crystal	symmetry	system	theory	remark	CBM effective mass [m_e]
Se$_2$S	No. 4	-	GLLB-SC	doubtful	0.50
hydrogen bromide phase III	-	+2.4% (001) biaxial strain	PBEsol+D3(BJ)	-	0.37
tetragonal CHN	I4mm	at 1 GPa	r²SCAN+rVV10	-	1.48
Pb$_3$MoO$_6$	No. 12	-2% (001) biaxial strain	WC	-	0.64
Cd$_3$HgSeS$_3$	No. 1	-	DFT-r2SCAN	-	0.09
Al6Se5S	P3m1	at 1.5 GPa	r²SCAN+D3(BJ)	-	0.44
Cs$_2$N$_3$I	No. 127	fixed Cs$_2$N$_3$Br cell	DFT-PBEsol	-	0.58
tetrabromomethane phase II	-	2 GPa	rVV10	-	1.84
MgCd$_2$Cl$_6$	No. 12	fixed MgZn$_2$Cl$_6$ cell	r²SCAN+rVV10	-	0.41
CsZn₂I₅	C2, No. 5	-	SCAN	-	0.41
rock-salt aluminium nitride	-	-	rSCAN	-	0.39
CdHfO3	R-3	on the lattice of CaHfO3	HLE17	-	0.52
La5V2O12	C2/m	spins ferromagnetic	DFT-PBEsol	doubtful	1.79
ZrPt$_2$S$_6$	No. 12	-	vdW-DF-cx	-	0.98
SnCl$_3$Br	No. 31	0.5 GPa	DFT (LDA)	-	0.77
Al$_2$TaNbO$_8$	No. 8	-3% (100) biaxial strain	revTPSS	doubtful	1.66